Task: estimate the QSGW result for B1 Ga1 N2 in No. 187.
Answer: calculated band-gap energy 4.1 eV

Task: estimate the r²SCAN result for a sheet of Pt1 Se2 Te2 V1.
Answer: calculated band-gap energy 0.0 eV

Q: What does HSE give for Ba3 Pb2 Sn2 Zn2 in No. 8?
A: The calculated band-gap energy is 0.0 eV.

Q: What does HISS+SOC give for As1 Te1 in No. 225 (-1% uniaxial strain along [001])?
A: The calculated band-gap energy is 0.0 eV.

Q: What does HSE give for CsAlTe2 in Immm (at 6 GPa)?
A: The calculated band-gap energy is 1.8 eV.

Task: estimate the HSE result for Ga1 Ir8 in No. 139.
Answer: calculated band-gap energy 0.0 eV

Task: estimate the HSE result for Mo1 S4 Sn1 in No. 10 (remark: doubtful: a missing or small moment may come from starting with too little spin, or none).
Answer: calculated band-gap energy 0.0 eV

Task: estimate the GW (G0W0@r2SCAN) result for germanium diselenide in No. 14.
Answer: calculated band-gap energy 3.0 eV
In experiments on GeSe2 (amorphous), the optical gap is 2.25 eV.

Task: estimate the GGA-PBEsol result for O6 Sb2 Te1 in No. 64.
Answer: calculated band-gap energy 0.8 eV

Q: What does HSE give for K2 Nb1 O6 Ta1 in No. 8 (+2% uniaxial strain along [001], other dimensions held)?
A: The calculated band-gap energy is 3.5 eV.
When unstrained KTa0.5Nb0.5O3 (alloy) is measured, the band gap is 3.6 eV.

Task: estimate the EV93 result for Li1 Rh1 Ta1 Tl1 in No. 216.
Answer: calculated band-gap energy 1.2 eV

Q: What does HISS give for Ru1 Ta7 in No. 139?
A: The calculated band-gap energy is 0.0 eV.

Q: What does GGA-PBEsol give for zirconium dioxide in No. 62 (at 3 GPa)?
A: The calculated band-gap energy is 4.3 eV.
In the lab, ZrO2 (phase not stated) at ambient pressure shows a band gap of 5.8 eV (indirect).

Task: estimate the HSE06+D3 result for C10H8N2 in P21/c (+3% uniaxial strain along [001]).
Answer: calculated band-gap energy 4.2 eV

Task: estimate the LDA result for manganese tribromide in No. 148 (spins ferromagnetic).
Answer: calculated band-gap energy 0.0 eV

Task: estimate the HSE result for Mo2 N4 V1 Zr1 in No. 10 (P2/m order with 22% unlike pairs).
Answer: calculated band-gap energy 0.0 eV

Task: estimate the HSE result for ordered AlSe₀.₂S₀.₈ in No. 71 (on the lattice of Sc5SeS4).
Answer: calculated band-gap energy 0.0 eV

Q: What does r²SCAN give for Al2NP in R3m (at 8 GPa)?
A: The calculated band-gap energy is 0.0 eV.

Task: estimate the GGA-PBEsol result for Al5 Ga2 Sb7 in No. 160 (+2% biaxial strain in the (0001) plane, other dimensions held).
Answer: calculated band-gap energy 0.3 eV

Task: estimate the PBEsol+DMFT result for MnAu2Sn in Fm-3m (+1.5% uniaxial strain along [111], other dimensions held).
Answer: calculated band-gap energy 0.0 eV

Task: estimate the r²SCAN result for In8 Mn3 Nb1 in No. 156 (at 10 GPa).
Answer: calculated band-gap energy 0.0 eV

Task: estimate the rev-vdW-DF2 result for Br3 O1 Sb1 in No. 12.
Answer: calculated band-gap energy 0.4 eV

Q: What does PBEsol+DMFT give for Fe1 La2 Li1 O6 in No. 148 (-3% biaxial strain in the (11-20) plane) (remark: not the ground state)?
A: The calculated band-gap energy is 1.6 eV.

Q: What does GGA-PBEsol give for Cd3 S1 Se6 Zn4 in No. 8 (-0.75% uniaxial strain along [010])?
A: The calculated band-gap energy is 0.8 eV.